{"compound": "Ti3SnO8", "space_group": "P2", "system": "+1.5% uniaxial strain along [100], other dimensions held", "method": "GFN1-xTB (tight binding)", "calculated band gap [eV]": 1.89}
{"compound": "NbTa2Hf9O3", "space_group": "P-3m1, #164", "system": "-1.5% strain applied along the [0001] axis", "method": "DFT (PBEsol)", "calculated band gap [eV]": 0.00}
{"compound": "AlWO4", "space_group": "C2/m, #12", "system": "+2.4% (001) biaxial strain, out-of-plane dimension fixed", "method": "r2SCAN0", "calculated band gap [eV]": 3.20}
{"compound": "carbon dioxide", "space_group": "Pnma, #62", "system": "at 4 GPa", "method": "HSE06+D3", "calculated band gap [eV]": 8.66}
{"compound": "Ti2FeIr2PdZn2", "space_group": "P-4m2", "method": "HSE06 hybrid DFT", "calculated band gap [eV]": 0.00}
{"compound": "Cd3BeTeS3", "space_group": "Amm2, #38", "method": "PBEsol+D3(BJ)", "calculated band gap [eV]": 0.95}
{"compound": "Pd3Ba2As3", "space_group": "Immm, #71", "method": "HSE12s", "calculated band gap [eV]": 0.00}
{"compound": "SrPbTeO6", "space_group": "P312", "system": "on the lattice of SrSnTeO6", "method": "HSE06 hybrid DFT", "calculated band gap [eV]": 3.90}
{"compound": "AlLuB2O6", "space_group": "R-3, #148", "method": "HSE06 hybrid DFT", "calculated band gap [eV]": 7.76}
{"compound": "tetragonal CaTiO3", "space_group": "I4/mcm", "system": "-0.75% uniaxial strain along [001]", "method": "SCAN0", "calculated band gap [eV]": 4.90, "observed": "unstrained CaTiO3 (orthorhombic, Pnma): band gap = 3.6 eV"}
{"compound": "V6CrRu", "space_group": "Cmmm", "method": "MS2", "calculated band gap [eV]": 0.00}
{"compound": "Y2Ni4AlGe3", "space_group": "P-4m2", "system": "+1.5% uniaxial strain along [100]", "method": "HSE06 hybrid DFT", "calculated band gap [eV]": 0.00}
{"compound": "VNbHf2O8F2", "space_group": "Cm, #8", "system": "at 4 GPa", "method": "r2SCANh", "calculated band gap [eV]": 4.32}
{"compound": "Ga3In2N4Sb", "space_group": "R3m, #160", "method": "DFT (PBEsol)", "calculated band gap [eV]": 0.00}
{"compound": "Bi2Te3", "space_group": "Fdd2", "system": "+2% biaxial strain in the (100) plane", "method": "HSE06 hybrid DFT", "calculated band gap [eV]": 0.71, "observed": "unstrained Bi2Te3 (tetradymite-type, R-3m): band gap = 0.13 eV (300 K)"}
{"compound": "Ti3Ag3Ir2", "space_group": "R-3m", "method": "DFT-LDA", "calculated band gap [eV]": 0.00}
{"compound": "LaYIn2O6", "space_group": "P4/mmm", "method": "evGW0@r2SCAN", "calculated band gap [eV]": 3.19}
{"compound": "Ta3ReS6Se2", "space_group": "Imm2", "method": "HSEsol", "calculated band gap [eV]": 0.00}
{"compound": "Mo2TaS6", "space_group": "C2/m", "method": "HSE06 hybrid DFT", "calculated band gap [eV]": 0.00}
{"compound": "chalcopyrite copper indium sulfide", "space_group": "I-42d, #122", "system": "+3% strain applied along the [100] axis", "method": "HSE06 hybrid DFT", "calculated band gap [eV]": 1.16, "observed": "unstrained CuInS2 (chalcopyrite, I-42d): band gap = 1.54 eV (298 K)"}
{"compound": "Ag3CuSe2", "space_group": "R32", "system": "-1.5% biaxial strain in the (11-20) plane, other dimensions held", "method": "HSE06 hybrid DFT", "calculated band gap [eV]": 0.47}
{"compound": "Zr2SrBaO6", "space_group": "Imm2, #44", "method": "rSCAN", "calculated band gap [eV]": 4.01}
{"compound": "tellurium", "space_group": "P3_121, #152", "system": "[11-20], [1-100] shear strain component = +5.4%", "method": "MS-B86bl", "remark": "doubtful: the gap is so narrow that the bands may be crossed or inverted", "calculated band gap [eV]": 0.12, "observed": "unstrained Te (P3121): band gap = 0.33 eV (0 K)"}
{"compound": "Cs2BaClI3", "space_group": "Immm", "method": "r2SCAN0", "calculated band gap [eV]": 5.74}